Simulation summary

HSE06 hybrid DFT predicts that Ba1 Cd1 O2 (space group Pnma, no. 62) has a theoretical bandgap of 2.26 eV. HSE06 hybrid DFT gives Au3 Nd3 Sb4 (space group I-43d, no. 220) (remark: 4f levels left out) a theoretical bandgap of 0.88 eV.